Crystal & Symmetry & Case & Theory & Remark & Result \\
\hline
tetragonal LaBiV$_{2}$O$_{8}$ & I-4m2 & - & DFT (r2SCAN) & signs depend on the cell's orientation & r13 (electronic contribution) 0.03 pm/V; r51 (electronic contribution) 0.02 pm/V \\
trigonal Y$_{2}$In$_{2}$SeS$_{3}$ & P3m1 & - & r2SCAN+rVV10 & - & mean phonon frequency ⟨ω⟩ for Y atoms 148 1/cm; mean phonon frequency ⟨ω⟩ for In atoms 47 1/cm; mean phonon frequency ⟨ω⟩ for Se atoms 130 1/cm; mean phonon frequency ⟨ω⟩ for S atoms 206 1/cm \\
SrTiTeO6 & P312 & at 600 K & DFT (r2SCAN) & - & lattice thermal conductivity 3.0 W/mK; isotopically pure κ$_{ph}$ 3.0 W/mK; κ$_{ph}$ with boundary scattering for 100 nm grains 2.5 W/mK; lattice component of thermal diffusivity 1.1 mm²/s; constant-volume heat capacity 2.73 MJ/(m³ K); anharmonic linewidth/frequency (heat-capacity-weighted, %) 4.0 \\
monoclinic MnRhTiSe$_{4}$ & Cm & temp. 600 K & DFT (r2SCAN) & metallic, and in good metals electrons carry most of the heat; the lattice part leaves out scattering by electrons, so may be too high & lattice thermal conductivity 0.87 W/mK; isotopically pure κ$_{ph}$ 0.87 W/mK; κ$_{ph}$ with boundary scattering for 100 nm grains 0.79 W/mK; lattice component of thermal diffusivity 0.42 mm²/s; constant-volume heat capacity 2.06 MJ/(m³ K); anharmonic linewidth/frequency (heat-capacity-weighted, %) 7.2 \\
triclinic Bi$_{2}$B$_{8}$O$_{15}$ & P-1 & - & DFT (r2SCAN) & - & clamped-ion dielectric permittivity ε(∞) 2.93; ionic contribution to the dielectric constant 4.21; optical refractive index 1.71; birefringence 0.158; reflectivity below the band gap 0.069; electronic polarizability volume 28.1 Å³ per formula unit \\
orthorhombic Ca$_{2}$Cu$_{3}$O$_{5}$ & Cmmm & - & DFT (r2SCAN) & - & r.m.s. amplitude of vibration of calcium parallel to the a axis at 298 K 0.081 Å; root-mean-square displacement of calcium atoms along b at 298 K 0.082 Å; root mean square atomic displacement (Ca, ∥ c, 298 K) 0.082 Å; r.m.s. amplitude of vibration of copper parallel to the a axis at 298 K 0.059 Å; root-mean-square displacement of copper atoms along b at 298 K 0.060 Å; root mean square atomic displacement (Cu, ∥ c, 298 K) 0.102 Å \\
monoclinic SrYAuTe$_{3}$ & P2$_{1}$/m & - & r2SCAN+rVV10 & - & vibrational contribution to the free energy at 50 K 15 meV/atom; vibrational contribution to the free energy at 100 K 6 meV/atom; vibrational contribution to the free energy at 200 K -27 meV/atom; vibrational contribution to the free energy at 298 K -72 meV/atom; vibrational contribution to the free energy at 600 K -254 meV/atom; vibrational contribution to the free energy at 1000 K -556 meV/atom \\
BaVO2(PO4) & P21/c & at 600 K & DFT (r2SCAN) & - & 50% quantile of the κ$_{L}$-weighted phonon frequency distribution 45 1/cm; 90% quantile of the κ$_{L}$-weighted phonon frequency distribution 249 1/cm \\